optB88-vdW//r2SCAN+rVV10 run on non-crystalline Si3N4 with 4.3 surface NH2 and 4.3 surface NH per square nanometer, (cyclopentadienyl)tris(dimethylamido)hafnium adsorbed on a full inhibitor layer of hexafluoroacetylacetone (enol) (bound by Hhfac + NH2* → C5HO2F6* + NH3; 1.7 per nm²), surface cell area 1.16 nm² (remark: not checked against measurements; one patch of a glass that a learned potential made; the slab has a lower form) finished: non-dissociative adsorption energy (negative if bound) = -0.93 eV
ωB97M-V//r2SCAN+rVV10 run on amorphous Al2O3 with 7.2 OH per nm², H2 adsorbed on a full inhibitor layer of methanethiol (bound by MeSH + OH* → CH3S* + H2O; 4.5 per nm²), 1.11 nm² cell (remark: r2SCAN+rVV10 missed its lab check on layers' densities and losses; one patch of a glass that a learned potential made; the slab has a lower form) finished: non-dissociative adsorption energy (negative if bound) = -0.11 eV
optB88-vdW//r2SCAN+rVV10 run on amorphous SiO2 surface bearing 4.1 OH groups per nm², pivalic acid adsorbed, surface cell area 1.45 nm² (remark: not checked against measurements; one patch of a glass that a learned potential made; the slab has a lower form) finished: non-dissociative adsorption energy (negative if bound) = -1.47 eV
rev-vdW-DF2//r2SCAN+rVV10 run on Mo(110) (clean surface), Mo(CO)6 adsorbed on a full inhibitor layer of trimethoxy(propyl)silane (bound by Si(nPr)(OMe)3 → SiC5H13O2* + CH2O* + ½ H2; 2.0 per nm²), surface cell area 1.54 nm² (remark: not checked against measurements) finished: non-dissociative adsorption energy (negative if bound) = -0.47 eV
optB88-vdW//r2SCAN+rVV10 run on Ru(0001) (clean surface), RuO4 adsorbed on a full inhibitor layer of 2,2,6,6-tetramethyl-3,5-heptanedione (enol) (bound by Hthd → C11H19O2* + ½ H2; 1.9 per nm²), less one molecule per cell,, surface cell area 1.57 nm² (remark: not checked against measurements; the adsorbed precursor has a lower state, perhaps behind a barrier) finished: non-dissociative adsorption energy (negative if bound) = -4.53 eV
r2SCAN+rVV10 run on bare amorphous HfO2, MoCl5 adsorbed, 1.19 nm² cell (remark: one patch of a glass that a learned potential made) finished: non-dissociative adsorption energy (negative if bound) = -3.35 eV
rev-vdW-DF2//r2SCAN+rVV10 run on Cu(111) (clean surface), tetrakis(ethylmethylamido)hafnium adsorbed on a full inhibitor layer of butylphosphonic acid (bound by BuPO3H2 → PC4H10O3* + ½ H2; 5.4 per nm²), surface cell area 1.48 nm² (remark: not checked against measurements) finished: non-dissociative adsorption energy (negative if bound) = -0.52 eV
optB88-vdW//r2SCAN+rVV10 run on amorphous Ta2O5 surface bearing 4.7 OH groups per nm², H2O adsorbed on a full inhibitor layer of aniline (bound by aniline + OH* → C6H6N* + H2O; 3.9 per nm²), surface cell area 1.27 nm² (remark: r2SCAN+rVV10 missed its lab check on layers' densities and losses; one patch of a glass that a learned potential made; the slab has a lower form) finished: non-dissociative adsorption energy (negative if bound) = -0.84 eV
r2SCAN+rVV10 run on W(110) (clean surface), tetrakis(dimethylamido)hafnium adsorbed on a full inhibitor layer of pyrrole (bound by pyrrole → C4H4N* + ½ H2; 4.7 per nm²), less one molecule per cell,, surface cell area 1.48 nm² (remark: not checked against measurements) finished: non-dissociative adsorption energy (negative if bound) = -1.18 eV
r2SCAN+rVV10 run on amorphous TiO2 surface bearing 4.1 OH groups per nm², TiCl4 adsorbed, surface cell area 1.46 nm² (remark: not checked against measurements; one patch of a glass that a learned potential made; the adsorbed molecule has a nearly broken bond) finished: non-dissociative adsorption energy (negative if bound) = -1.56 eV
optB88-vdW//r2SCAN+rVV10 run on bare TiN(100), MoO2Cl2 adsorbed on a full inhibitor layer of ethanethiol (bound by EtSH → C2H5S* + ½ H2; 5.0 per nm²), less one molecule per cell,, 1.78 nm² cell (remark: not checked against measurements; its electronic state is in doubt; the inhibitors move aside, over an unknown barrier) finished: non-dissociative adsorption energy (negative if bound) = -2.75 eV